Within PBEsol, Na₃InP₂ (space group Ibam) (-3% equibiaxial strain in (001)) (remark: doubtful) is found to have a mean electronic relative permittivity of 8.026 and a long-wavelength refractive index (mean over directions) of 2.833.